[DFT-PBEsol] BMo in P-6m2: density = 7.958 g/cm³, mean distance to the nearest neighbour = 2.258 Å, lattice constant a = 2.938 Å, lattice constant c = 2.979 Å, mean distance from the B site to its 6 nearest neighbours = 2.258 Å; vs lab value: BMo (phase not stated): density = 8.8 g/cm³ (tetragonal)
[DFT-PBE] PdIn in Pm-3m: volume = 18 Å³ per atom
[DFT (LDA)] body-centered cubic Nb, -3% uniaxial strain along [110], other dimensions held: computed band gap = 0.0 eV; vs lab value: unstrained Nb (Im-3m): band gap = 0 eV (a metal, no gap)
[DFT-PBEsol] C2Ta3V in P3m1: elastic constant C33 = 491.1 GPa, elastic constant C44 = 115.0 GPa, Drude plasma energy (mean over directions) = 2.645 eV, Drude plasma energy (in the basal plane) = 2.625 eV, resistivity times mean free path, ρλ (mean over directions) = 30.14 10⁻¹⁶ Ω m², resistivity times mean free path, ρλ (in the basal plane) = 28.91 10⁻¹⁶ Ω m²
[DFT-PBEsol] PtRh in P-3m1: lowest optical phonon at the zone centre (negative if imaginary) = 44.68 cm⁻¹, resistivity from phonons at 300 K (in the basal plane) = 12.79 μΩ cm, resistivity from phonons at 300 K (along c) = 15.65 μΩ cm, electron-phonon coupling constant λ = 0.548, electrons' mean free path at 300 K = 3.981 nm
[DFT (LDA)] ordered Sr0.5Ca0.5O in P4/mmm: bulk modulus = 115 GPa
[DFT-PBEsol] AsKZn in P63/mmc: shear modulus (Hill average) = 24.96 GPa, Young's modulus (Hill average) = 60.63 GPa, elastic constant C11 = 108.4 GPa, elastic constant C12 = 32.13 GPa, elastic constant C13 = 9.38 GPa
[rSCAN] spinel Al2Se4Zn: computed band gap = 2.1 eV; vs lab value: Al2Se4Zn (phase not stated): band gap = 3.68 eV (single crystal, 10 K, direct, A exciton series limit, E||c, excitonic reflection spectra)
[MACE-MPA-0 (machine-learned potential)] CuIn2Ni3 in P-6m2: formation energy = -0.1 eV per atom
[PET-OMAD-S (machine-learned potential)] hcp Hf in P63/mmc (remark: without LO-TO splitting): highest zone-center phonon = 116 cm⁻¹
[GW (G0W0@LDA)] rock-salt SSr in Fm-3m, at 2 GPa: computed smallest direct gap = 4.459 eV; vs lab value: SSr (NaCl type, Fm-3m) at ambient pressure: smallest direct gap = 4.83 eV (single crystal, 2 K, direct gap at X point)
[DFT-r2SCAN] L12 GeNi3, at 4 GPa: lowest optical phonon at the zone centre (negative if imaginary) = 177.9 cm⁻¹
[DFT-PBEsol] BN in F-43m: Poisson's ratio (Hill average) = 0.123, Vickers hardness (empirical estimate) = 58.62 GPa, longitudinal speed of sound in a polycrystal = 16.04 km/s, transverse speed of sound in a polycrystal = 10.52 km/s, elastic Debye temperature = 1901 K; vs lab value: Poisson's ratio = 0.12 (cubic), Vickers hardness = 48 GPa (cubic, approximate), longitudinal speed of sound = 16000 m/s (zinc blende, orientational average, inelastic X-ray scattering), transverse speed of sound = 10780 m/s (zincblende, orientational average, from measured elastic moduli), Debye temperature = 1700 K (zincblende)
[DFT-PBE] hexagonal close-packed Zn, -1.2% biaxial strain in the (0001) plane: mean Fermi velocity = 13.94 10⁵ m/s, Drude plasma energy (mean over directions) = 9.325 eV, Drude plasma energy (in the basal plane) = 8.408 eV, Drude plasma energy (along c) = 10.93 eV, resistivity times mean free path, ρλ (mean over directions) = 9.081 10⁻¹⁶ Ω m², resistivity times mean free path, ρλ (in the basal plane) = 10.64 10⁻¹⁶ Ω m²; vs lab value: unstrained Zn (P63/mmc): plasma energy = 10 eV
[DFT-PBEsol] IrNb3 in Pm-3n: bulk modulus = 241 GPa
[DFT-PBEsol] As3Ga4N in P-43m: density = 5.548 g/cm³, mean distance to the nearest neighbour = 2.199 Å, lattice constant a = 5.371 Å, mean distance from As to its 4 nearest neighbours = 2.426 Å, mean distance from N to its 4 nearest neighbours = 2.062 Å